Calculated properties

Q: What does GGA-PBE give for rhombohedral Pt3PdFe3 in R3?
A: The density of states within about 0.2 eV of the Fermi level is 0.851 states/eV per atom, the spin polarisation near the Fermi level is -54.43 % and the largest spin moment on one atom is 2.915 μB.

Q: What does GGA-PBE give for PtPd2 in I4/mmm (+2% uniaxial strain along [100])?
A: The density of states within about 0.2 eV of the Fermi level is 2.064 states/eV per atom, the energy relative to the unstrained cell is 2.557 meV/atom and the uniaxial stress, positive in tension is 2.450 GPa.

Task: estimate the GGA-PBEsol result for tetragonal Au2CuAl in I-4m2.
Answer: density of states within about 0.2 eV of the Fermi level 0.251 states/eV per atom, mean Fermi velocity 9.319 10⁵ m/s, shear modulus (Hill average) 31.36 GPa, Young's modulus (Hill average) 88.33 GPa, elastic constant C11 184.5 GPa and elastic constant C12 174.5 GPa

Q: What does revPBE give for a two-dimensional structure of In2Te3 (strained +0.75% along both in-plane axes)?
A: The density of states within about 0.2 eV of the Fermi level is 0.356 states/eV per atom.